First-principles data

At the DFT-HSE06 level, a sheet of Mn2CoO6 shows a VBM depth below vacuum of 9.6 eV.
According to DFT (LDA), a (100)-oriented ordered Mg₀.₂Zn₀.₈Se surface (space group #82) (9.0 Å film) has a VBM depth below vacuum of 5.7 eV.
At the DFT-PBEsol level, a (010)-oriented surface of La₂CoPtO₆ (lanthanum cobalt platinum oxide) (space group #14) (5.8 Å film) shows a VBM depth below vacuum of 4.5 eV.
At the sX-LDA level, a (010)-oriented InGa₂P₂Sb surface (space group #8) (4.1 Å film) shows a VBM depth below vacuum of 5.7 eV.
According to DFT-HSE06, the (110) surface of K3NbO2S2 (space group Fmm2) (10.3 Å film) has a VBM depth below vacuum of 6.0 eV.
At the rMS-RPBEl level, a two-dimensional (2D) nanosheet of TiMo₂S₃Se₃ (space group #8) (1 layer) (remark: doubtful) shows a VBM depth below vacuum of 5.8 eV.
According to DFT-PBEsol, a (110)-oriented Rb₂PdF₃Br surface (space group #38) (7.2 Å film) (remark: doubtful: the cells may differ in a second way, such as a distortion that only some of them made, so their differences needn't come from the stated change) has a VBM depth below vacuum of 4.9 eV.
At the AM05 level, Ti_Sc in a sheet of scandium triiodide (1 in 8) shows a VBM depth below vacuum of 4.5 eV.
At the rMS-RPBEl level, a (112̄0)-oriented copper aluminium diselenide surface (space group #160) (11.9 Å film) shows a VBM depth below vacuum of 4.7 eV.
At the DFT (LDA) level, a (100)-oriented ordered Ge₀.₄Si₀.₆ surface (space group #15) (8.7 Å film, hydrogen-capped) shows a VBM depth below vacuum of 5.1 eV.
At the DFT-r2SCAN level, a sheet of PbGeI4 (space group C2/m) (2 layers) shows a VBM depth below vacuum of 6.3 eV.
At the r2SCAN+rVV10 level, a sheet of Sb2STe2 (space group Pm) (1 layer) (remark: doubtful) shows a VBM depth below vacuum of 5.5 eV.